DFT results

Ba2AgInTe5 in Cmc21; r2SCAN+rVV10; energy spacing of the two uppermost valence bands: 0.09 eV
C15H15BF4N2 in P21; r2SCAN+rVV10; energy spacing of the two uppermost valence bands: 0.00 eV
SrCuInTe3 in P21/m; r2SCAN+rVV10; energy spacing of the two uppermost valence bands: 0.43 eV
Rb2RhAgH6 in P-3m1; DFT (r2SCAN); energy spacing of the two uppermost valence bands: 0.00 eV
Ca3In2Br8 in C2/m; r2SCAN+rVV10; energy spacing of the two uppermost valence bands: 0.05 eV
Na2DyHoS4 in P2/m; DFT (r2SCAN); energy spacing of the two uppermost valence bands: 0.00 eV
K4La3PrSe8 in R-3m; r2SCAN+rVV10; energy spacing of the two uppermost valence bands: 0.00 eV
Na2InAcF8 in P2/m; DFT (r2SCAN); energy spacing of the two uppermost valence bands: 0.03 eV
Sn2(PO4)Cl in Ama2; DFT (r2SCAN); energy spacing of the two uppermost valence bands: 0.20 eV
BiB2O4(OH) in P31; DFT (r2SCAN); energy spacing of the two uppermost valence bands: 0.39 eV
Rb2PbSeS in P21/m; r2SCAN+rVV10; energy spacing of the two uppermost valence bands: 0.40 eV
Tl3VSe2S2 in Fmm2; r2SCAN+rVV10; energy spacing of the two uppermost valence bands: 0.30 eV
Ba2ZnF6 in Cmce; DFT (r2SCAN); energy spacing of the two uppermost valence bands: 0.00 eV
RbPb2LaBr8 in P2/m; r2SCAN+rVV10; energy spacing of the two uppermost valence bands: 0.04 eV
Cs3Pb2Br4Cl3 in Imm2; r2SCAN+rVV10; energy spacing of the two uppermost valence bands: 0.31 eV
C18H14ClN3 in P-1; r2SCAN+rVV10; energy spacing of the two uppermost valence bands: 0.25 eV
Cs2CeO3 in Cmc21; DFT (r2SCAN); energy spacing of the two uppermost valence bands: 0.00 eV
LaCuSnS3 in P21/m; DFT (r2SCAN); energy spacing of the two uppermost valence bands: 0.17 eV
CdZnO2 in Pna21; DFT (r2SCAN); energy spacing of the two uppermost valence bands: 0.00 eV
Ba4YCuW2O12 in P4/mmm; DFT (r2SCAN); energy spacing of the two uppermost valence bands: 0.03 eV
C15H10BrFO3S in P-1; r2SCAN+rVV10; energy spacing of the two uppermost valence bands: 0.12 eV
C4H16N2O8S2Zn in C2/m; r2SCAN+rVV10; energy spacing of the two uppermost valence bands: 0.00 eV
RbTl4Br2Cl3 in Immm; r2SCAN+rVV10; energy spacing of the two uppermost valence bands: 0.09 eV
Y5Si3N9 in Cmce; DFT (r2SCAN); energy spacing of the two uppermost valence bands: 0.00 eV
Ba7H12At2 in P-6; DFT (r2SCAN); energy spacing of the two uppermost valence bands: 0.00 eV
CaGaO(BO3) in Ccc2; DFT (r2SCAN); energy spacing of the two uppermost valence bands: 0.00 eV
C17H14NOP in P-1; r2SCAN+rVV10; energy spacing of the two uppermost valence bands: 0.00 eV
Na4MgGe2Se6 in C2; DFT (r2SCAN); energy spacing of the two uppermost valence bands: 0.14 eV
Cs2(N3)Br in P4/mbm; r2SCAN+rVV10; energy spacing of the two uppermost valence bands: 0.16 eV
MgHg2F6 in P42/mnm; DFT (r2SCAN); energy spacing of the two uppermost valence bands: 0.00 eV
CdSiAsP in I212121; DFT (r2SCAN); energy spacing of the two uppermost valence bands: 0.17 eV
C16H15FN2O4 in P-1; r2SCAN+rVV10; energy spacing of the two uppermost valence bands: 0.07 eV